Computed values

Task: estimate the ωB97M-V/SMD//B3LYP-D4 result for the aqueous oxidation of the Si-Si bond of SiH2F-SiH3 (a cluster model of silicon) by H2O2 with NH3 (3 further explicit waters, etchant at 1 mol/L, its parts already together, an alternative to the lowest path found, multistep oxidation) (remark: this method missed its lab check).
Answer: ΔG‡(25 °C, largest rise from reactants or any earlier minimum) 33.4 kJ mol⁻¹

Task: estimate the PBE0-D3(BJ)/SMD//B3LYP-D4 result for the aqueous cleavage of the Ge-Si bond of Ge(OH)2-Si on an edge of a ten-atom cage cut from silicon and capped with H, as on a (100) face, with Si elsewhere (a cluster model of SiGe) by HF (3 additional explicit water molecules, 1 M etchant, associative mechanism) (remark: this method missed its lab check; ωB97M-V's barriers for Ge and SiGe are far above those from measured etch rates).
Answer: ΔG‡(25 °C, largest rise from reactants or any earlier minimum) 128.7 kJ mol⁻¹ and log10 of the reaction rate per bond in 1/s from the Eyring equation at 25 °C with 1 M etchant -9.7

Q: What does ωB97M-V/SMD//B3LYP-D4 give for the aqueous reaction of H3PO4 plus H3O⁺ with B(OH)2-OSi(OH)3 (a cluster representing borosilicate glass) that breaks the B-O bond (3 additional explicit water molecules, 1 M preassociated etchant, associative pathway) (remark: this method missed its lab check)?
A: The ΔG‡(25 °C, largest rise from reactants or any earlier minimum) is 63.0 kJ mol⁻¹ and the base-10 logarithm of the per-bond Eyring rate in s⁻¹ at 25 °C and a pre-associated etchant concentration of 1 mol L⁻¹ is 1.7.

Task: estimate the LC-ωPBE-D3(BJ)/SMD//B3LYP-D4 result for the aqueous cleavage of the Si-N bond of SiF3-NHSiH3 (a cluster model of silicon nitride) by OH⁻ (1 further explicit water, etchant at 1 mol/L, associative path) (remark: this method missed its lab check; with so few waters the barrier may be far off; ωB97M-V's Si-N barriers are far below those from measured etch rates).
Answer: ΔG‡(25 °C, largest rise from reactants or any earlier minimum) 70.7 kJ mol⁻¹ and log10 of the reaction rate per bond in 1/s from the Eyring equation at 25 °C with 1 M etchant 0.4

Task: estimate the LC-ωPBE-D3(BJ)/SMD//B3LYP-D4 result for aqueous-phase hydrolysis of the Si–O linkage in Si(CH3)(OH)2-OH, a cluster mimicking a low-dielectric-constant organosilicate, with the assistance of H3PO4 (3 additional explicit H₂O, etchant at 1 mol L⁻¹, alternative pathway (direct, no adduct) rather than the lowest found) (remark: this method missed its lab check).
Answer: ΔG‡(25 °C, largest rise from reactants or any earlier minimum) 86.1 kJ mol⁻¹

Task: estimate the LC-ωPBE-D3(BJ)/SMD//B3LYP-D4 result for H3PO4-assisted hydrolysis of the B-O bond in B(OH)F-OSi(OH)3 (a borosilicate glass cluster model) in aqueous solution (3 extra explicit H2O, [etchant] = 1 M, second alternative to the lowest path found, associative) (remark: this method missed its lab check).
Answer: ΔG‡(25 °C, largest rise from reactants or any earlier minimum) 62.4 kJ mol⁻¹

Q: What does ωB97M-V/SMD//B3LYP-D4 give for the aqueous oxidation of the Si-H bond of SiH2(SiH3)-H (a cluster model of silicon) by H2O2 with F⁻ (3 further explicit waters, etchant at 1 mol/L, its parts already together, multistep oxidation) (remark: this method missed its lab check)?
A: The ΔG‡(25 °C, largest rise from reactants or any earlier minimum) is 126.5 kJ mol⁻¹ and the base-10 logarithm of the per-bond Eyring rate in s⁻¹ at 25 °C and a pre-associated etchant concentration of 1 mol L⁻¹ is -9.4.

Q: What does ωB97M-V/C-PCM//B3LYP-D4 give for the hydrolysis of the Si–F bond in Si(SiH3)3–F (a cluster model of halogen-etched silicon) in aqueous solution (1 extra explicit H2O, pure water with no added etchant, direct, adduct-free) (remark: this method missed its lab check)?
A: The ΔG‡(25 °C, largest rise from reactants or any earlier minimum) is 104.0 kJ mol⁻¹ and the log10(k_Eyring/s⁻¹) per bond at 25 °C in pure water is -5.4.

Task: estimate the ωB97M-V/C-PCM//B3LYP-D4 result for HF2⁻-induced cleavage of the Si-C bond of SiF3-C6H5 in water (cluster model of an as-deposited or plasma-treated low-k film) (3 additional explicit water molecules, 1 M etchant, associative mechanism) (remark: this method missed its lab check).
Answer: ΔG‡(25 °C, largest rise from reactants or any earlier minimum) 86.0 kJ mol⁻¹ and log10 of the reaction rate per bond in 1/s from the Eyring equation at 25 °C with 1 M etchant -2.3

Q: What does PBE0-D3(BJ)/SMD//B3LYP-D4 give for the aqueous cleavage of the Sc-N bond of Sc(OH)F(H2O)-NHSc(OH)2(H2O) (a cluster model of ScN) by H3PO4 (3 further explicit waters, etchant at 1 mol/L, a path on which the metal first binds the new group) (remark: this method missed its lab check; the metal has fewer neighbors than in many solids, so may react far more easily than its film; the metal may hold too few waters; ωB97M-V's barriers on metals are below measured ones; forms with a further bridge, which can be much lower, were left out)?
A: The largest free energy barrier at 25 °C measured from the reactants or any preceding on- or off-pathway minimum is 50.6 kJ mol⁻¹ and the log10 of the reaction rate per bond in 1/s from the Eyring equation at 25 °C with 1 M etchant is 3.9.

Task: estimate the ωB97M-V/C-PCM//B3LYP-D4 result for the cleavage of the Ti-O bond in Ti(OSiH3)2(OH)-OSiH3 (a model cluster for Ti silicate) by aqueous H3PO4 (3 additional explicit waters, etchant concentration 1 mol/L, via initial coordination of the entering group to the metal) (remark: this method missed its lab check; rough, as its top isn't a saddle; the metal has fewer neighbors than in many solids, so may react far more easily than its film; the metal may hold too few waters; ωB97M-V's barriers on metals are below measured ones; forms with a further bridge, which can be much lower, were left out).
Answer: ΔG‡(25 °C, largest rise from reactants or any earlier minimum) 58.9 kJ mol⁻¹ and log10 of the reaction rate per bond in 1/s from the Eyring equation at 25 °C with 1 M etchant 2.5

Task: estimate the PBE0-D3(BJ)/SMD//B3LYP-D4 result for Si–Si bond cleavage by aqueous NH2O⁻ at the (100)-like SiHF-Si edge site of the H-terminated Si10 cage cluster (3 additional explicit water molecules, 1 M etchant, associative mechanism) (remark: this method missed its lab check; another path, with a much lower barrier, may be taken instead).
Answer: ΔG‡(25 °C, largest rise from reactants or any earlier minimum) 47.0 kJ mol⁻¹ and log10 of the reaction rate per bond in 1/s from the Eyring equation at 25 °C with 1 M etchant 4.6

Task: estimate the ωB97M-V/SMD//B3LYP-D4 result for the aqueous cleavage of the Si-O bond of Si(OH)3-OH by water (helped by ethylenediamine) (3 further explicit waters, etchant at 1 mol/L, associative path) (remark: this method missed its lab check).
Answer: ΔG‡(25 °C, largest rise from reactants or any earlier minimum) 51.3 kJ mol⁻¹, log10 of the reaction rate per bond in 1/s from the Eyring equation at 25 °C with 1 M etchant 3.8 and dilute-limit log k at 25 °C (k = second-order Eyring rate constant per bond in M⁻¹ s⁻¹) 3.8

Q: What does PBE0-D3(BJ)/SMD//B3LYP-D4 give for the aqueous cleavage of the Sn-O bond of Sn(OH)3-OSn(OH)3 (a cluster model of SnO2) by F⁻ (no further explicit waters, etchant at 1 mol/L, an alternative to the lowest path found, a path on which the metal first binds the new group) (remark: this method missed its lab check; the metal has fewer neighbors than in many solids, so may react far more easily than its film; the metal may hold too few waters; with so few waters the barrier may be far off; ωB97M-V's barriers on metals are below measured ones; forms with a further bridge, which can be much lower, were left out)?
A: The ΔG‡(25 °C, largest rise from reactants or any earlier minimum) is 103.0 kJ mol⁻¹.

Task: estimate the ωB97M-V/C-PCM//B3LYP-D4 result for aqueous OH⁻ cleaving the Si-Si bond of SiH2(NH2)-SiH3 (silicon-rich nitride, cluster model) (3 additional explicit water molecules, 1 M etchant, associative mechanism) (remark: this method missed its lab check).
Answer: ΔG‡(25 °C, largest rise from reactants or any earlier minimum) 39.9 kJ mol⁻¹ and log10 of the reaction rate per bond in 1/s from the Eyring equation at 25 °C with 1 M etchant 5.8

Q: What does ωB97M-V/C-PCM//B3LYP-D4 give for the aqueous cleavage of the Si-O bond of Si(CH3)2-O in the ring Si(CH3)2O(SiH2O) (a cluster model of a low-k organosilicate) by H3PO4 (3 further explicit waters, etchant at 1 mol/L, an alternative to the lowest path found, associative path) (remark: this method missed its lab check)?
A: The ΔG‡(25 °C, largest rise from reactants or any earlier minimum) is 69.2 kJ mol⁻¹.

Q: What does r2SCAN-D4/SMD//B3LYP-D4 give for the aqueous oxidation of the Si-Si bond of SiH2-SiH2 in the ring SiH2(SiH2)4 (a cluster model of amorphous silicon) by H2O2 (+3 explicit H2O, 1 M etchant, 1-step oxidation, alternative to the lowest route found) (remark: this method missed its lab check)?
A: The ΔG‡(25 °C, largest rise from reactants or any earlier minimum) is 84.3 kJ mol⁻¹.

Q: What does ωB97M-V/C-PCM//B3LYP-D4 give for Si-Si bond breaking in SiHF-Si by F⁻/NH4⁺ in water, edge site, ten-atom Si cage with H termination, (100)-face cluster model (3 additional explicit water molecules, 1 M preassociated etchant, alternative associative pathway, not the lowest path found) (remark: this method missed its lab check; rough, as a constrained structure stands in for a saddle)?
A: The ΔG‡(25 °C, largest rise from reactants or any earlier minimum) is 60.2 kJ mol⁻¹.

Q: What does ωB97M-V/SMD//B3LYP-D4 give for the aqueous reaction of the H2PO4⁻ anion with Zn(OH)(H2O)2-OZn(OH)(H2O)2 (a model cluster for oxides of In, Ga, Zn or Sn, including IGZO and ITO) that breaks the Zn-O bond (3 additional explicit waters, etchant concentration 1 mol/L, via initial coordination of the entering group to the metal) (remark: this method missed its lab check; the metal has fewer neighbors than in many solids, so may react far more easily than its film; the metal may hold too few waters; ωB97M-V's barriers on metals are below measured ones; forms with a further bridge, which can be much lower, were left out)?
A: The ΔG‡(25 °C, largest rise from reactants or any earlier minimum) is 21.8 kJ mol⁻¹ and the log10 of the reaction rate per bond in 1/s from the Eyring equation at 25 °C with 1 M etchant is 9.0.

Q: What does LC-ωPBE-D3(BJ)/SMD//B3LYP-D4 give for F⁻-induced Si–Si bond scission in the silicon model cluster Si(OH)3–Si(SiH3)3 in water (3 additional explicit water molecules, 1 M etchant, associative mechanism) (remark: this method missed its lab check)?
A: The ΔG‡(25 °C, largest rise from reactants or any earlier minimum) is 51.3 kJ mol⁻¹ and the log10 of the reaction rate per bond in 1/s from the Eyring equation at 25 °C with 1 M etchant is 3.8.

Q: What does LC-ωPBE-D3(BJ)/SMD//B3LYP-D4 give for the aqueous cleavage of the Si-Ge bond of SiH3-GeH3 (a cluster model of SiGe) by water (helped by NH3) (3 further explicit waters, etchant at 1 mol/L, an alternative to the lowest path found, associative path) (remark: this method missed its lab check; ωB97M-V's barriers for Ge and SiGe are far above those from measured etch rates)?
A: The ΔG‡(25 °C, largest rise from reactants or any earlier minimum) is 77.9 kJ mol⁻¹.

Q: What does ωB97M-V/SMD//B3LYP-D4 give for the nucleophilic cleavage by F⁻ of the Si–N bond in the SiF3-N(SiH3)2 cluster model of Si3N4 in aqueous media (1 extra explicit water, etchant concentration 1 mol dm⁻³, secondary associative pathway (the lowest path found is another)) (remark: this method missed its lab check; rough, as a constrained structure stands in for a saddle; with so few waters the barrier may be far off; ωB97M-V's Si-N barriers are far below those from measured etch rates)?
A: The ΔG‡(25 °C, largest rise from reactants or any earlier minimum) is 70.9 kJ mol⁻¹.

Q: What does LC-ωPBE-D3(BJ)/SMD//B3LYP-D4 give for the aqueous reaction in which ClO⁻ oxidizes the silicon–silicon bond of SiHF-Si on an edge of the hydrogen-capped ten-silicon cage representing the silicon (100) face (+3 explicit H2O, 1 M etchant, 1-step oxidation, alternative to the lowest route found) (remark: this method missed its lab check; only the oxidant's O transfer was searched, and its Cl transfer may be much faster)?
A: The ΔG‡(25 °C, largest rise from reactants or any earlier minimum) is 46.2 kJ mol⁻¹.

Task: estimate the ωB97M-V/C-PCM//B3LYP-D4 result for Si–Si bond cleavage in the silicon cluster model SiH2(OH)-SiH3 by HF and H3O⁺ in aqueous solution (3 additional explicit water molecules, 1 M preassociated etchant, associative pathway) (remark: this method missed its lab check).
Answer: ΔG‡(25 °C, largest rise from reactants or any earlier minimum) 121.3 kJ mol⁻¹ and base-10 logarithm of the per-bond Eyring rate in s⁻¹ at 25 °C and a pre-associated etchant concentration of 1 mol L⁻¹ -8.5